Computed values

Y atom occupying an Ta site in amorphous Ta36Si14N50, site-averaged by RPBE on r2SCAN geometries (remark: not checked against measurements; a learned potential made the glass; only 1 site gave a value) → substitution energy (against bulk Y and bulk Ta) -0.42 eV
α-Sb2Te3, Ta at the Sb position by r2SCAN+rVV10 with HSE06 band edges (remark: a further charge may be stable; this method missed its lab check) → highest stable charge 2 e, lowest stable charge 0.00 e
monoclinic HfO2(001) between TiN(111) electrodes, O atom (bonded to 1 Hf at 2.06 Å and 3 Ti at 2.12 to 2.19 Å; 1.2 Å outside the electrode's outer plane) in a stack by r2SCAN ΔSCF (remark: atoms' shifts narrowly missed their lab check; one small model of the interface; the shift's zero is unsure by a few tenths of an eV) → core-level O 1s binding-energy shift (relative to the mean line 3 to 5.5 Å from the metal in the monoclinic HfO2(001)) -0.18 eV
Hf0.5Zr0.5O2 (polar orthorhombic, No. 29) doped with Gd on 6.25% of cation sites and F on 3.12% of anion sites, zero stress, single Hf15Zr15Gd2O62F2 SQS, single domain, axis 1 ∥ long axis, axis 3 ∥ P (fluorite reference) by PBEsol (remark: not checked against measurements) → elastic constant C44 83 GPa, elastic constant C55 82 GPa, elastic constant C66 118 GPa
Pt4/Pt(111), non-reacted adsorption configuration by r2SCAN+rVV10 (remark: this method missed its lab check; the program warned about an electronic state) → energy of the heaped or upright form less the flat-lying form 0.53 eV
hydroxylated ZrO2(-111) in the monoclinic phase, with 4.5 bridging OH/nm², reaction O-H* + MoCl5 → O-MoCl4* + HCl at a full inhibitor layer of aniline (bound by aniline + OH* → C6H6N* + H2O; 2.3 per nm²), supercell area of 1.33 nm² by optB88-vdW//r2SCAN+rVV10 (remark: not checked against measurements; the separated products may be too high) → reaction energy (from the separated reactants to the separated products) -0.77 eV
amorphous multicomponent oxide with In, Ga and Zn cations in a mole ratio of 3:1:2, In atom (bonded to 5 O; 3.89 Å from the defect) at an O vacancy (charge 0; the missing O was bonded to 1 In, 2 Ga and 1 Zn; nearest metals In at 1.7 Å, Ga at 2.0 Å, Zn at 2.1 Å, Ga at 2.2 Å and In at 3.7 Å) by r²SCAN (remark: such values missed their lab check, which had only other elements; a learned potential made the glass; it may ionize in a larger cell) → quadrupole coupling C_Q of ¹¹⁵In 93 MHz, field-gradient asymmetry η 0.40
the gas-phase dissociative electron attachment e⁻ + CF4 → CF3⁻ + F by B2GP-PLYP-D3(BJ)//ωB97X-D3(BJ) (remark: not checked against measurements) → thermochemical threshold energy at 0 K 3.77 eV
α-Al2O3, Ni interstitial defect, charge state +2, 2 unpaired electrons, free-carrier scattering neglected, defect concentration 1 × 10²⁰ cm⁻³, directionally averaged by HSE06 (partly with r2SCAN force constants) + T-matrix and Boltzmann transport (remark: the same calculation in r2SCAN missed its lab check on dopants that give free carriers; the defect's scattering is probably a little low; leaves out scattering by the defect's spin or reorientation) → reduction of the lattice thermal conductivity at 300 K 22 %, added thermal resistivity at 300 K 7.5 m K/kW
SiMe3(OMe) adsorbed on hydroxylated monoclinic HfO2(-111), with 2.3 terminal OH and 2.3 bridging OH per nm², non-dissociative adsorption, θ = 0.76 nm⁻² by r2SCAN+rVV10 (remark: at best metastable, as a reacted form is lower in r2SCAN+rVV10) → deformation energy of the surface 0.23 eV, deformation energy of the adsorbate 0.27 eV, interaction energy of the deformed adsorbate and surface -1.87 eV, nonlocal dispersion term of the adsorption energy -0.53 eV
breakup of the free SeCl⁺ molecular ion into atomic selenium and Cl⁺ by ωB97M-V//ωB97X-D3(BJ) (remark: not checked against measurements) → dissociation energy at 0 K 6.38 eV
dissociative electron attachment to gas-phase Mo(CF3)F5 yielding F⁻ and Mo(CF3)F4 by PBE0-D3(BJ)//ωB97X-D3(BJ) (remark: not checked against measurements) → thermochemical threshold energy at 0 K 0.15 eV
Cu at the coincidence interface of Al(111) with Al2-terminated α-Al2O3(0001), one solute atom per 0.83 nm², matched at 3:1 surface cells, rotated by 30°, Al2O3 strained by 2.8% and 2.8% by r²SCAN (remark: not checked against measurements; an idealized interface, with no sites tried inside the Al2O3; the interface's composition is only metastable; the fracture surfaces are metastable; the conductor would break within itself first) → free-surface segregation energy from a substitutional site in bulk Al (negative if bound) (solute on the Al2O3 fracture surface) 0.44 eV
clean (111) surface of iridium, C atom (bonded to H, C and N, and to Ir of the surface; one of 2 alike) of intact adsorbed pyrrole, adsorbed at a surface density of 0.98 × 10¹⁴ per cm² by r2SCAN ΔSCF on r2SCAN+rVV10 geometries (remark: its lab check passed, but had no case like this) → core-level C 1s binding energy (from the Fermi level, calibrated to one measured line) 285.41 eV
isolated neutral Co–Rh diatomic system, lowest state found, V(r)/(Z_1Z_2e²/4πε_0r) by scalar-relativistic r2SCAN (remark: not checked against measurements) → screening function (0.7 Å apart) 0.0219, screening function (0.8 Å apart) 0.0142
Co(0001) (FM state) with Ag on one Co site 4.0 Å deep by r2SCAN+rVV10 on rescaled rev-vdW-DF2 geometries (remark: the same calculation in rev-vdW-DF2 missed its lab check on pure metals) → substitution energy (Ag taken from solid Ag, Co returned to ferromagnetic solid Co) 1.73 eV